{"formula": "InBiTe", "sg": "Pnma, no. 62", "case": "temperature: 600, bands: hse06, carriers: electrons, doping: 19", "xc": "strained cells' stresses (r²SCAN)", "longitudinal modulus, as AMSET was given it [GPa]": 38}
{"formula": "spinel In₂CdSe₄", "sg": "Fd-3m, no. 227", "case": "temperature: 600, bands: hse06, carriers: holes, doping: 19", "xc": "strained cells' stresses (r²SCAN+rVV10)", "longitudinal modulus, as AMSET was given it [GPa]": 88}